DFT results

CsYCdBr6 (11-20) surface (P312), 3.6 Å slab; SOGGA (remark: doubtful: it includes the strain energy of another functional's geometry); surface energy σ: 0.15 J/m^2
InAlBP3 (11-20) surface (P3m1), 9.3 Å slab; DFT (r2SCAN); surface energy σ: 0.42 J/m^2